SrCuGe [P-6m2], Fe<sub>Cu</sub>, substitution level 1/8 / HSE06 / electron spin polarization in an energy window around E<sub>F</sub> 15.46 % / total magnetization of the cell 2.579 Bohr magnetons / maximum atom-resolved spin moment 3.233 Bohr magnetons
CsPbCl2Br [P4/mbm], (100) surface, 7.7 Å film / r2SCAN+D3(BJ) (remark: doubtful: it includes the strain energy of another functional's geometry) / specific surface energy 0.20 J/m2
La<sub>5</sub>In<sub>2</sub>As [I4/mcm], neutral V<sub>La</sub> (14-fold site), supercell of 32 atoms / HSE06 / N(E) within ~0.4 eV of E<sub>F</sub> 0.661 states/eV per atom
Mg<sub>2</sub>Co<sub>3</sub>CuO<sub>6</sub> [Pm] / PET-OMat-S (machine-learned potential) (remark: not the ground state; doubtful: the cell and its end members may not have kept one structure) / alloy formation enthalpy from the Pmmn parent compounds MgCu<sub>2</sub>O<sub>3</sub> and MgCo<sub>2</sub>O<sub>3</sub> 24.62 meV/atom
Te [P3<sub>1</sub>21], Sn<sub>Te</sub>, substitution level 1/27 / vdW-DF (remark: doubtful: it includes the strain energy of another functional's geometry) / ΔE<sub>sub</sub> 0.21 eV
Sc<sub>2</sub>NO [C2/c], (010) surface, 12.5 Å thin film / r²SCAN / work function Φ 3.18 eV
CdHgZn<sub>6</sub>Te<sub>3</sub>Se<sub>5</sub> [Cm] / PBEsol / average volume per atom 25.9 Å³ per atom
K<sub>2</sub>AuMnBr<sub>6</sub> [P-1], Cs<sub>K</sub>, substitution level 1/6 / OFR2 / computed largest E<sub>g</sub> near the Fermi energy 0.584 eV / computed highest occupied to lowest unoccupied eigenvalue gap 0.584 eV